{"compound": "SiCl4 on CoSi2(111), Si-terminated, precovered with iPr-amd (1.3 nm⁻²)", "system": "1.49 nm² cell, iPr-amd: N,N'-diisopropylacetamidinate", "method": "rev-vdW-DF2", "net Bader charge on the adsorbate [e]": -0.03, "work function change on adsorption [eV]": 0.14, "highest harmonic wavenumber of the adsorbate [cm-1]": 587}